r²SCAN+rVV10 shifted to the HSE06 gap gives triclinic C₂₄H₁₂B₂N₄S₄ (space group P1̄, No. 2) an α_dir(589 nm) of 32 per μm.
r²SCAN+rVV10 gives monoclinic InAlTe₃ (space group Cc, No. 9) a √⟨u²⟩ per Cartesian component for In at 298 K of 0.129 Å, a √⟨u²⟩ per Cartesian component for Al at 298 K of 0.123 Å and a √⟨u²⟩ per Cartesian component for Te at 298 K of 0.126 Å.
DD-RSH-CAM predicts that a hydrogen interstitial in chalcopyrite-type zinc tin antimonide has a (+/-) defect level above the top of the valence band of 0.38 eV and a (+/-) defect level below the bottom of the conduction band of 0.27 eV.
r2SCAN meta-GGA gives trigonal BaNbVO₆ (space group P3, No. 143) an rms displacement of Ba along c at 298 K of 0.085 Å, a r.m.s. amplitude of thermal vibration of Ba transverse to the c-axis at T = 298 K of 0.118 Å, an rms displacement of Nb along c at 298 K of 0.090 Å, a r.m.s. amplitude of thermal vibration of Nb transverse to the c-axis at T = 298 K of 0.077 Å, an rms displacement of V along c at 298 K of 0.089 Å and a r.m.s. amplitude of thermal vibration of V transverse to the c-axis at T = 298 K of 0.081 Å.
r2SCAN meta-GGA predicts that orthorhombic Sc₈PtAl₂ (space group Immm, No. 71) has an antiferromagnetic transition temperature of 274 K, a mean-field ordering temperature of 392 K, a Weiss temperature θW of 284 K, a magnon band width of 436 meV and a maximum magnon velocity of 29 km s⁻¹.
GW (G₀W₀@r²SCAN) gives Ag2SnSeS2 (space group Cmc21) a computed minimum direct energy gap of 1.16 eV, a computed energy gap including spin-orbit interaction of 1.15 eV and a computed smallest direct gap including spin–orbit coupling (SOC) of 1.15 eV.
r2SCAN meta-GGA gives 193Ir Mössbauer spectroscopy of orthorhombic Ti₂Rh₅Ir (space group Pbam, No. 55) a QS(Ir) of -1.09 mm/s, an electric field gradient Vzz at Ir of -7.06 ×10²¹ V/m² and a ηQ(Ir) of 0.16.
r²SCAN+rVV10 gives monoclinic Ag₂HgICl₃ (space group Cm, No. 8) an electric field gradient Vzz at Hg of -35.9 ×10²¹ V/m², a ηQ(Hg) of 0.03, a Hg quadrupolar coupling constant CQ (absolute value) of 336 MHz and a highest ν_NQR(Hg) of 168 MHz.